Simulation summary

formula  case  method  remark  result
interstitial O at the asymmetric 31° grain boundary (-5 -3 4)/(-3 2 1) in θ-CuAl2  site ranked 80 of 88 from the most stable by a learned potential, 0.91 solute atoms per nm²  r2SCAN + Landauer transport  this method missed its lab check on pure metals' clean boundaries  impurity-induced excess boundary resistance (resistance × area) 0.072 fΩ m²; area-normalized resistance 1.07 fΩ m²; R̄ (incident from (-5 -3 4) grain) 51.1 %; R̄ (incident from (-3 2 1) grain) 49.6 %; Landauer conductance per unit cross-sectional area 0.4702 ×10¹⁵ S/m²
H-decorated Σ3(111)/[1-10] coherent twin GB in fcc-Rh  interstitial solute, 5.33×10¹⁴ atoms/cm²  LAK + Landauer transport  the same calculation in r2SCAN missed its lab check on pure metals' clean boundaries; the solute hardly binds there; the solute's site lies off the boundary plane; may not be converged  impurity-induced excess boundary resistance (resistance × area) 0.0286 fΩ m²; area-normalized resistance 0.0958 fΩ m²; 1 − T̄ (T̄ = mean electron transmission probability) 17.6 %; Landauer conductance per unit cross-sectional area 1.840 ×10¹⁵ S/m²
Cl at the Σ3 (112)[1-10] symmetric tilt grain boundary in fcc Cu  substituting for Cu, 1.6 solute atoms per nm²  r2SCAN + Landauer transport  this method missed its lab check on pure metals' clean boundaries; may not be converged  impurity-induced excess boundary resistance (resistance × area) 0.252 fΩ m²; area-normalized resistance 0.357 fΩ m²; 1 − T̄ (T̄ = mean electron transmission probability) 28.7 %; Landauer conductance per unit cross-sectional area 0.8035 ×10¹⁵ S/m²
symmetric Σ7 (321)[-111] tilt grain boundary in RuAl (CsCl structure) decorated with Si on Al sites  with 3.0 solute atoms per square nanometre  r2SCAN + Landauer transport  this method missed its lab check on pure metals' clean boundaries; may not be converged  impurity-induced excess boundary resistance (resistance × area) -0.060 fΩ m²; area-normalized resistance 1.05 fΩ m²; 1 − T̄ (T̄ = mean electron transmission probability) 59.1 %; Landauer conductance per unit cross-sectional area 0.5601 ×10¹⁵ S/m²
Mn at the Σ5 (310)[001] symmetric tilt grain boundary in bcc Mo  substituting for Mo, 6.37 solute atoms per nm²  r2SCAN + Landauer transport  this method missed its lab check on pure metals' clean boundaries; the functionals differ widely on the added resistance; what a magnetic solute adds depends strongly on the functional; the functionals differ on the solute's moment; may not be converged  impurity-induced excess boundary resistance (resistance × area) 0.284 fΩ m²; area-normalized resistance 0.952 fΩ m²; 1 − T̄ (T̄ = mean electron transmission probability) 53.9 %; Landauer conductance per unit cross-sectional area 0.5662 ×10¹⁵ S/m²
C at the asymmetric 82° grain boundary (-1 3 -2)/(-1 0 1) in C54 TiSi2  lowest arrangement found, 4.97 solute atoms per nm², with a the shortest axis and c the longest  r2SCAN + Landauer transport  this method missed its lab check on pure metals' clean boundaries  impurity-induced excess boundary resistance (resistance × area) 0.54 fΩ m²; area-normalized resistance 2.55 fΩ m²; R̄ (incident from (-1 3 -2) grain) 61.4 %; R̄ (incident from (-1 0 1) grain) 62.4 %; Landauer conductance per unit cross-sectional area 0.2428 ×10¹⁵ S/m²
Cl guest atoms at the symmetric (11-21)[1-100] tilt boundary of hcp Ru  substitutional solute on the Ru site, 1.19 atoms nm⁻²  PBEsol + Landauer transport  the same calculation in r2SCAN missed its lab check on pure metals' clean boundaries  impurity-induced excess boundary resistance (resistance × area) 0.105 fΩ m²; area-normalized resistance 0.503 fΩ m²; 1 − T̄ (T̄ = mean electron transmission probability) 44.0 %; Landauer conductance per unit cross-sectional area 0.8741 ×10¹⁵ S/m²
Ti substituting for Al at the Σ3 (112)[1-10] symmetric tilt grain boundary in CsCl-type NiAl  1.24 solute atoms per nm²  LAK + Landauer transport  the same calculation in r2SCAN missed its lab check on pure metals' clean boundaries; may not be converged  impurity-induced excess boundary resistance (resistance × area) 0.123 fΩ m²; area-normalized resistance 0.429 fΩ m²; 1 − T̄ (T̄ = mean electron transmission probability) 31.0 %; Landauer conductance per unit cross-sectional area 0.7215 ×10¹⁵ S/m²